DFT results

r2SCAN+rVV10 gives Fr₂AgBiBr₆ [Fm3̄m] a m_e* (DOS) of 0.75 mₑ, a N_c at 300 K of 1.6e+19 cm^-3, an energy offset of the second conduction band from the first of 2.05 eV, an effective mass of a hole (m*_h) of 0.42 mₑ, an effective hole mass for density of states calculations of 1.1 mₑ and an effective valence band density of states (300 K) of 2.9e+19 cm^-3.
r2SCAN+rVV10 gives PmHBr₂ [R3m] a m_e* (DOS) of 5.2 mₑ, a N_c at 300 K of 3e+20 cm^-3, an energy offset of the second conduction band from the first of 0.02 eV, an effective mass of a hole (m*_h) of 1.3 mₑ, an effective hole mass for density of states calculations of 1.4 mₑ and an effective valence band density of states (300 K) of 4e+19 cm^-3.
r2SCAN+U predicts that LaCo₃O₆ [C2/m] has a m_e* (DOS) of 4.1 mₑ, a N_c at 300 K of 2.1e+20 cm^-3, an energy offset of the second conduction band from the first of 0.14 eV, an effective mass of a hole (m*_h) of 3.0 mₑ, an effective hole mass for density of states calculations of 9.8 mₑ and an effective valence band density of states (300 K) of 7.7e+20 cm^-3.
r2SCAN+U gives Mg₃₀CoVO₃₂ [P4/mmm] a m_e* (DOS) of 7.5 mₑ, a N_c at 300 K of 5.1e+20 cm^-3, an E(next same-spin CB) − E(lowest CB) of 1.05 eV, an energy offset to the CBM of the other spin channel of 1.31 eV, an effective mass of a hole (m*_h) of 28 mₑ and an effective hole mass for density of states calculations of 12 mₑ.
r²SCAN gives LiTeF₅ [Cc] a m_e* (DOS) of 2.3 mₑ, a N_c at 300 K of 8.5e+19 cm^-3, an energy offset of the second conduction band from the first of 0.34 eV, an effective mass of a hole (m*_h) of 7.3 mₑ, an effective hole mass for density of states calculations of 7.0 mₑ and an effective valence band density of states (300 K) of 4.7e+20 cm^-3.
r2SCAN+rVV10 predicts that Cs₂PuI₅Cl [I4mm] has a m_e* (DOS) of 6.0 mₑ, a N_c at 300 K of 3.7e+20 cm^-3, an E(next same-spin CB) − E(lowest CB) of 0.00 eV, an energy offset to the CBM of the other spin channel of 1.64 eV, an effective mass of a hole (m*_h) of 1.3 mₑ and an effective hole mass for density of states calculations of 1.9 mₑ.
r²SCAN predicts that Ba₂Ir₃SbO₁₂ [C2] has a m_e* (DOS) of 1.3 mₑ, a N_c at 300 K of 3.9e+19 cm^-3, an E(next same-spin CB) − E(lowest CB) of 0.19 eV, an effective mass of a hole (m*_h) of 6.9 mₑ, an effective hole mass for density of states calculations of 11 mₑ and an effective valence band density of states (300 K) of 9.1e+20 cm^-3.
r2SCAN+rVV10 gives BaSrCa₂S₄ [Imma] a m_e* (DOS) of 0.46 mₑ, a N_c at 300 K of 7.9e+18 cm^-3, an energy offset of the second conduction band from the first of 0.10 eV, an effective mass of a hole (m*_h) of 0.91 mₑ, an effective hole mass for density of states calculations of 1.2 mₑ and an effective valence band density of states (300 K) of 3.3e+19 cm^-3.